DFT results

Q: What does LDA give for a (10-10) slab of ReB2-type ruthenium diboride (10.0 Å film)?
A: The WF is 5.3 eV.

Task: estimate the r2SCAN result for the (110) surface of IrNiCuAl (space group F-43m) (8.2 Å film).
Answer: WF 4.9 eV